DFT results

monoclinic ordered In₀.₅Al₀.₅P₀.₇₅Sb₀.₁₂₅As₀.₁₂₅ (#8) | GGA-PBEsol | mixing energy relative to In₂Al₂P₃Sb and In₂Al₂P₃As in the R3m structure 2.616 meV/atom